{"compound": "Cu₃GaMn₂", "space_group": "R3̄m", "method": "r2SCAN", "magnetization M [μB/atom]": 0.00}
{"compound": "Hf₄NZr₃", "space_group": "P6₃22", "method": "r2SCAN", "magnetization M [μB/atom]": 0.00}
{"compound": "BaWCu2", "space_group": "P-3m1", "method": "r2SCAN", "remark": "the magnetic order is undecided", "magnetization M [μB/atom]": 0.01}
{"compound": "InMoN₂", "space_group": "P4₂/mmc", "method": "r2SCAN", "remark": "the magnetic order is undecided", "magnetization M [μB/atom]": 0.06}
{"compound": "AlFeO₃", "space_group": "R3c", "method": "r2SCAN", "magnetization M [μB/atom]": 0.00, "experimental value": "AlFeO3 (orthorhombic, Pna21): saturation moment per atom 0.08 μB (powder, approximate, spontaneous magnetization per Fe)"}
{"compound": "BHf₂", "space_group": "Pmn2₁", "method": "r2SCAN", "magnetization M [μB/atom]": 0.00}
{"compound": "LaRhS₃", "space_group": "Pnma", "method": "r²SCAN+rVV10", "magnetization M [μB/atom]": 0.00}
{"compound": "O₆ReU", "space_group": "P2₁/c", "method": "r²SCAN+rVV10", "magnetization M [μB/atom]": 0.00}
{"compound": "Fe₂ScSi₂", "space_group": "I4/mmm", "method": "r2SCAN", "magnetization M [μB/atom]": 0.97}
{"compound": "BHf₄Ni", "space_group": "P4/mcc", "method": "r2SCAN", "magnetization M [μB/atom]": 0.00}
{"compound": "AlIr₂Mn₃", "space_group": "Fd3̄m", "method": "r2SCAN", "magnetization M [μB/atom]": 0.01}
{"compound": "bismuth zinc titanate", "space_group": "R3", "method": "r2SCAN", "magnetization M [μB/atom]": 0.00}
{"compound": "Ag₃AlP₂", "space_group": "P2", "method": "r²SCAN+rVV10", "magnetization M [μB/atom]": 0.00}
{"compound": "LaO₆Pd₂V", "space_group": "P4₂/mcm", "method": "r2SCAN", "magnetization M [μB/atom]": 0.00}
{"compound": "AuCrF₃", "space_group": "P1", "method": "r²SCAN+U", "remark": "the magnetic order is undecided", "magnetization M [μB/atom]": 0.00}
{"compound": "Sr4CaSi2", "space_group": "C2/m", "method": "r2SCAN", "remark": "the magnetic order is undecided", "magnetization M [μB/atom]": 0.02}